Simulation summary

## BaAgIn₃ in #107
r2SCAN results
principal EFG component V_zz at the Ba site: 4.44 ×10²¹ V/m²
asymmetry parameter of the electric field gradient at Ba: 0.00
modulus of the barium nuclear quadrupole coupling e²Qq/h: 25.3 MHz
maximum barium nuclear quadrupole resonance (NQR) frequency: 12.7 MHz
principal EFG component V_zz at the Ag site: -2.27 ×10²¹ V/m²
asymmetry parameter of the electric field gradient at Ag: 0.00

## GdIr₂ in #227
r2SCAN results
principal EFG component V_zz at the Gd site: 0.00 ×10²¹ V/m²

## NbRhPt₄ in #65
r2SCAN results
principal EFG component V_zz at the Nb site: -2.41 ×10²¹ V/m²
asymmetry parameter of the electric field gradient at Nb: 0.43
modulus of the niobium nuclear quadrupole coupling e²Qq/h: 18.7 MHz
maximum niobium nuclear quadrupole resonance (NQR) frequency: 3.07 MHz
principal EFG component V_zz at the Rh site: -5.37 ×10²¹ V/m²
asymmetry parameter of the electric field gradient at Rh: 0.09

## LaPt2In5 in Immm
r2SCAN results
principal EFG component V_zz at the La site: 18.0 ×10²¹ V/m²
asymmetry parameter of the electric field gradient at La: 0.21
modulus of the lanthanum nuclear quadrupole coupling e²Qq/h: 89.6 MHz
maximum lanthanum nuclear quadrupole resonance (NQR) frequency: 19.1 MHz

## LaYAlGe in #38
r2SCAN results
principal EFG component V_zz at the La site: 2.40 ×10²¹ V/m²
asymmetry parameter of the electric field gradient at La: 0.17
modulus of the lanthanum nuclear quadrupole coupling e²Qq/h: 11.9 MHz
maximum lanthanum nuclear quadrupole resonance (NQR) frequency: 2.55 MHz
principal EFG component V_zz at the Y site: -2.31 ×10²¹ V/m²
asymmetry parameter of the electric field gradient at Y: 0.71

## Co₂Sn₅ in #15
r2SCAN results
principal EFG component V_zz at the Co site: 3.28 ×10²¹ V/m²
asymmetry parameter of the electric field gradient at Co: 0.20
modulus of the cobalt nuclear quadrupole coupling e²Qq/h: 33.3 MHz
maximum cobalt nuclear quadrupole resonance (NQR) frequency: 7.10 MHz

## LaCr2C2 in Fddd
r2SCAN results
principal EFG component V_zz at the La site: 5.31 ×10²¹ V/m²
asymmetry parameter of the electric field gradient at La: 0.39
modulus of the lanthanum nuclear quadrupole coupling e²Qq/h: 26.4 MHz
maximum lanthanum nuclear quadrupole resonance (NQR) frequency: 5.58 MHz
principal EFG component V_zz at the Cr site: 2.85 ×10²¹ V/m²
asymmetry parameter of the electric field gradient at Cr: 0.13

## Ca₂RhZrO₆ in #14
r2SCAN results
principal EFG component V_zz at the Zr site: -3.04 ×10²¹ V/m²
asymmetry parameter of the electric field gradient at Zr: 0.98
modulus of the zirconium nuclear quadrupole coupling e²Qq/h: 12.9 MHz
maximum zirconium nuclear quadrupole resonance (NQR) frequency: 3.43 MHz

## La₃Ga₂Al₄ in #12
r2SCAN results
principal EFG component V_zz at the Ga site: 1.23 ×10²¹ V/m²
asymmetry parameter of the electric field gradient at Ga: 0.41
modulus of the gallium nuclear quadrupole coupling e²Qq/h: 5.07 MHz
maximum gallium nuclear quadrupole resonance (NQR) frequency: 2.60 MHz

## TaZnGa₂ in #123
r2SCAN results
principal EFG component V_zz at the Ta site: 1.79 ×10²¹ V/m²
asymmetry parameter of the electric field gradient at Ta: 0.00
modulus of the tantalum nuclear quadrupole coupling e²Qq/h: 137 MHz
maximum tantalum nuclear quadrupole resonance (NQR) frequency: 29.4 MHz
principal EFG component V_zz at the Zn site: 4.60 ×10²¹ V/m²
asymmetry parameter of the electric field gradient at Zn: 0.00

## Zn₂VO(PO₄)₂ in #108
r2SCAN+U results
principal EFG component V_zz at the Zn site: -2.13 ×10²¹ V/m²
asymmetry parameter of the electric field gradient at Zn: 0.40
modulus of the zinc nuclear quadrupole coupling e²Qq/h: 6.28 MHz
maximum zinc nuclear quadrupole resonance (NQR) frequency: 1.83 MHz
principal EFG component V_zz at the V site: 6.78 ×10²¹ V/m²
asymmetry parameter of the electric field gradient at V: 0.00

## SrAl2Te4 in I4/m
r2SCAN+rVV10 results
principal EFG component V_zz at the Sr site: 11.4 ×10²¹ V/m²
asymmetry parameter of the electric field gradient at Sr: 0.00
modulus of the strontium nuclear quadrupole coupling e²Qq/h: 83.9 MHz
maximum strontium nuclear quadrupole resonance (NQR) frequency: 14.0 MHz
principal EFG component V_zz at the Al site: -0.183 ×10²¹ V/m²
asymmetry parameter of the electric field gradient at Al: 0.00

## C₁₆H₂₄CoN₂O₁₄S₂ in #2
r2SCAN+rVV10 results
principal EFG component V_zz at the N site: -2.53 ×10²¹ V/m²
asymmetry parameter of the electric field gradient at N: 0.32
modulus of the nitrogen nuclear quadrupole coupling e²Qq/h: 1.25 MHz
maximum nitrogen nuclear quadrupole resonance (NQR) frequency: 1.04 MHz
principal EFG component V_zz at the Co site: 10.1 ×10²¹ V/m²
asymmetry parameter of the electric field gradient at Co: 0.80

## KAg₂MoBr₈ in #2
r2SCAN+U+rVV10 results
principal EFG component V_zz at the K site: -1.97 ×10²¹ V/m²
asymmetry parameter of the electric field gradient at K: 0.83
modulus of the potassium nuclear quadrupole coupling e²Qq/h: 2.87 MHz
maximum potassium nuclear quadrupole resonance (NQR) frequency: 1.59 MHz
principal EFG component V_zz at the Ag site: 6.58 ×10²¹ V/m²
asymmetry parameter of the electric field gradient at Ag: 0.24

## Rb₂NaUSe₄ in #10
r2SCAN+rVV10 results
principal EFG component V_zz at the Na site: 0.31 ×10²¹ V/m²
asymmetry parameter of the electric field gradient at Na: 0.80
modulus of the sodium nuclear quadrupole coupling e²Qq/h: 0.770 MHz
maximum sodium nuclear quadrupole resonance (NQR) frequency: 0.424 MHz

## BaAuSn₂As in #63
r2SCAN+rVV10 results
principal EFG component V_zz at the Ba site: 12.4 ×10²¹ V/m²
asymmetry parameter of the electric field gradient at Ba: 0.54
modulus of the barium nuclear quadrupole coupling e²Qq/h: 70.5 MHz
maximum barium nuclear quadrupole resonance (NQR) frequency: 36.9 MHz
principal EFG component V_zz at the Sn site: 6.02 ×10²¹ V/m²
asymmetry parameter of the electric field gradient at Sn: 0.28

## ZrMo₃B₂C₂ in #38
r2SCAN results
principal EFG component V_zz at the Zr site: 8.26 ×10²¹ V/m²
asymmetry parameter of the electric field gradient at Zr: 0.01
modulus of the zirconium nuclear quadrupole coupling e²Qq/h: 35.1 MHz
maximum zirconium nuclear quadrupole resonance (NQR) frequency: 10.5 MHz

## BaCu₂F₈ in #82
r2SCAN results
principal EFG component V_zz at the Cu site: -22.1 ×10²¹ V/m²
asymmetry parameter of the electric field gradient at Cu: 0.03
modulus of the copper nuclear quadrupole coupling e²Qq/h: 118 MHz
maximum copper nuclear quadrupole resonance (NQR) frequency: 58.8 MHz

## C₄H₁₆Cl₂CuN₄O₈ in #2
r2SCAN+U+rVV10 results
principal EFG component V_zz at the Cu site: -7.57 ×10²¹ V/m²
asymmetry parameter of the electric field gradient at Cu: 0.20
modulus of the copper nuclear quadrupole coupling e²Qq/h: 40.3 MHz
maximum copper nuclear quadrupole resonance (NQR) frequency: 20.3 MHz
principal EFG component V_zz at the Cl site: 1.03 ×10²¹ V/m²
asymmetry parameter of the electric field gradient at Cl: 0.22

## Ca₄Pt₂N in #139
r2SCAN results
principal EFG component V_zz at the N site: 2.62 ×10²¹ V/m²
asymmetry parameter of the electric field gradient at N: 0.00
modulus of the nitrogen nuclear quadrupole coupling e²Qq/h: 1.30 MHz
maximum nitrogen nuclear quadrupole resonance (NQR) frequency: 0.972 MHz

## CsTlSiF₆ in #149
r2SCAN results
principal EFG component V_zz at the Si site: 0.105 ×10²¹ V/m²
asymmetry parameter of the electric field gradient at Si: 0.00
principal EFG component V_zz at the F site: 11.7 ×10²¹ V/m²
asymmetry parameter of the electric field gradient at F: 0.13

## BaMoCl₆ in #148
r2SCAN+U+rVV10 results
principal EFG component V_zz at the Ba site: 2.12 ×10²¹ V/m²
asymmetry parameter of the electric field gradient at Ba: 0.00
modulus of the barium nuclear quadrupole coupling e²Qq/h: 12.1 MHz
maximum barium nuclear quadrupole resonance (NQR) frequency: 6.05 MHz
principal EFG component V_zz at the Mo site: 15.2 ×10²¹ V/m²
asymmetry parameter of the electric field gradient at Mo: 0.00

## Zr₄AlC₂S in #187
r2SCAN results
principal EFG component V_zz at the S site: 2.92 ×10²¹ V/m²
asymmetry parameter of the electric field gradient at S: 0.00
modulus of the sulfur nuclear quadrupole coupling e²Qq/h: 4.90 MHz
maximum sulfur nuclear quadrupole resonance (NQR) frequency: 2.45 MHz

## BaPt₂BiAs in #11
r2SCAN results
principal EFG component V_zz at the Ba site: -5.08 ×10²¹ V/m²
asymmetry parameter of the electric field gradient at Ba: 0.28
modulus of the barium nuclear quadrupole coupling e²Qq/h: 29.0 MHz
maximum barium nuclear quadrupole resonance (NQR) frequency: 14.7 MHz
principal EFG component V_zz at the Bi site: 43.8 ×10²¹ V/m²
asymmetry parameter of the electric field gradient at Bi: 0.54